DFT results

- NbNi2Te2Se in P-1, neutral Se-on-Nb antisite, 36-atom cell, from the pure elements: PET-OMat-S (machine-learned potential) (remark: doubtful: it includes the strain energy of another functional's geometry) ΔEf 2.78 eV
- Ga2AlN3 in P-4m2, neutral Ga vacancy (site 2 of 3), 48-atom cell, from the pure elements: r²SCAN ΔEf 7.80 eV
- Rh3PtGa2 in P2/m, neutral Rh vacancy (12-fold site), 24-atom cell, from the pure elements: OFR2 (remark: doubtful: it includes the strain energy of another functional's geometry) ΔEf 1.23 eV
- CaNi8 in I4/mmm, neutral H interstitial, 27-atom cell, from the pure elements: r²SCAN ΔEf -0.14 eV
- Hf₆N₅ in C2/m, point defect V_N⁰ (site 2 of 3), N-rich case, periodic cell with 33 atoms: r²SCAN (remark: doubtful) ΔEf 3.64 eV
- AsP₃ in R3, point defect Asᵢ⁰, P-rich case, periodic cell with 36 atoms: HSE06 (remark: doubtful: it includes the strain energy of another functional's geometry) ΔEf 2.28 eV
- Ba2As in Fm-3m, neutral Ba-on-As antisite, 24-atom cell, As-rich: PBEsol ΔEf 6.29 eV
- layered LiRhO₂, point defect Rh_Li⁰, 28-atom cell, μi = μi(pure element): SevenNet-l3i5 (machine-learned potential) ΔEf 4.90 eV
- ScNbSi in P4/nmm, neutral Nb-on-Sc antisite, 24-atom cell, from the pure elements: BEEF-vdW (remark: doubtful: it includes the strain energy of another functional's geometry) ΔEf 0.44 eV
- ordered Sn₀.₂₅Si₀.₇₅ in P4̄m2, point defect Snᵢ⁰, Si-rich case, periodic cell with 32 atoms: PET-OMat-S (machine-learned potential) ΔEf 2.60 eV
- ordered In₀.₅Ga₀.₅P₀.₇₅As₀.₂₅ in R3m, point defect Ga_In⁰ (site 2 of 4), 48-atom cell, μi = μi(pure element): r2SCAN+rVV10 (remark: doubtful: it includes the strain energy of another functional's geometry) ΔEf -0.40 eV
- MoPt₆Ni₅ in Cmmm, point defect V_Pt⁰ (next to 2 Mo, 6 Ni and 4 Pt), 36-atom cell, μi = μi(pure element): r2SCAN+rVV10 ΔEf 1.77 eV
- Zr₃PdAu₂Zn₃ in P6̄2m, point defect V_Zr⁰, 27-atom cell, μi = μi(pure element): PET-OMAD-S (machine-learned potential) ΔEf 2.59 eV
- SrRh₆As₄ in P6̄m2, point defect As_Rh⁰ (12-fold site), 33-atom cell, μi = μi(pure element): r²SCAN ΔEf 2.65 eV
- CoNi₃Cu₄ in P4̄m2, point defect Cu_Co⁰, 32-atom cell, μi = μi(pure element): SevenNet-0 (machine-learned potential) ΔEf -0.37 eV
- Sc₆Al₂CN in Fm3̄m, point defect Sc_Al⁰, 40-atom cell, μi = μi(pure element): HSE06 (remark: doubtful: it includes the strain energy of another functional's geometry) ΔEf 3.37 eV